Calculated properties

Within HSE06, Cr_Sn in cassiterite (SnO₂) (remark: this charge state isn't settled) is found to have a closest chromium–oxygen distance, charge state +2 of 1.68 Å, a chromium displacement from the lattice site in the +2 charge state of 0.27 Å, a closest chromium–oxygen distance, charge state +1 of 1.89 Å and a chromium displacement from the lattice site in the +1 charge state of 0.00 Å. Within HSE06 on r²SCAN+rVV10 geometries, the 180° polarization domain wall on (101̄0) in wurtzite-structure Al₀.₆₆₇Lu₀.₃₃₃N (zigzag IDB* wall, 1 random configuration, cell size 216 sites) (remark: not checked against measurements) is found to have a DW energy of 151 mJ/m² and an average Peierls-type barrier for one-step motion of a flat domain wall of 375 mJ/m². Within r²SCAN+rVV10, the reaction [C4H9S]* + MoCl5 → Cl* + [C4H9S]MoCl4 at a full inhibitor layer of butanethiol (bound by BuSH → C4H9S* + H*; 0.7 per nm²) on dried amorphous SiO₂ surface exposing strained Si sites (free OH density 1.4 nm⁻²) (1.45 nm² supercell) (remark: not checked against measurements; an unconfirmed saddle; one patch of a glass that a learned potential made; the slab has a lower form) is found to have an apparent barrier (transition state vs. separated reactants) of 0.05 eV and an activation energy from the adsorbed state of 0.99 eV. An O atom (of a hydroxyl; neighbours In at 2.12 Å (which has 6 O), In at 2.12 Å (5 O), In at 2.38 Å (6 O); H at 0.978 Å; 0.98 Å from the defect) at interstitial H (charge +1; as a hydroxyl; nearest metals In at 2.3 Å, In at 2.6 Å, Zn at 2.6 Å, In at 2.6 Å and In at 2.8 Å) in amorphous multicomponent oxide with In, Ga and Zn cations in a mole ratio of 4:1:1 (1 eV smearing, energy calibration from the experimental ZnO peak position) was studied in r²SCAN with a full core hole (remark: such values missed their lab check; a learned potential made the glass), where its oxygen K-edge photoabsorption onset (defined by σ reaching 0.25 Mb) equals 533.30 eV, its centre of gravity of the oxygen K-edge X-ray absorption spectrum over 528–548 eV equals 539.43 eV, its O K-edge XAS peak position (1st of 2 peaks) equals 535.4 eV and its photon energy of O K-edge absorption peak 2 of 2 equals 539.8 eV. A Ga atom (bonded to 5 O; 2.91 Å from the defect) at an O vacancy holding two H (charge +2; as one H on metal and a hydroxyl; the missing O was bonded to 2 In and 1 Zn; nearest metals In at 2.0 Å, In at 2.3 Å, Zn at 2.7 Å, Ga at 3.4 Å and Ga at 3.6 Å) in InGaZnO₄ with an amorphous structure was studied in r²SCAN (remark: such values missed their lab check; a learned potential made the glass; the structure isn't a minimum in HSE06), where its ⁷¹Ga quadrupole coupling constant (C_Q) equals 7.7 MHz and its asymmetry parameter η of the electric field gradient tensor equals 0.33. The reaction As (adatom) + Si (top layer) → As (top layer) + Si (adatom) (an adatom's exchange into the top layer) on clean Si(001)-(2×1) surface, ε_xx = ε_yy = +3.0% (2.51 nm² surface cell) was studied in rev-vdW-DF2//r²SCAN+rVV10 (remark: not checked against measurements; a bare dimer is flat rather than buckled in some state; a structure isn't fully relaxed; its electronic state is in doubt; on this stretched face a flat dimer may be lower), where its reaction energy (ΔE_rxn) equals -0.22 eV. Within r²SCAN, a dangling bond of N3≡Ga• type near the SiO₂ interface with both polar faces of GaN (0.7 Å into the GaN from interface 1, the Ga face, (0001), of GaN against SiO2, total charge 0, reaction: Ga• + H2O → Ga-OH + H) (remark: one path at one site in one model; the released atom ends up bonded, not free; more than one step, with one saddle converged; not checked against measurements) is found to have a transition-state energy relative to the isolated neutral dangling bond and gas-phase H₂O of 0.22 eV. a free pair of neutral hydrogen and manganese atoms (lowest-energy state found, with respect to the isolated atoms) was studied in scalar-relativistic MP2 (remark: not checked against measurements; less sure, as one determinant describes the pair poorly), where its potential energy of interaction with the atoms 1.1 Å apart equals 2.222 eV, its potential energy of interaction with the atoms 1.2 Å apart equals 0.901 eV and its potential energy of interaction with the atoms 1.3 Å apart equals -0.125 eV.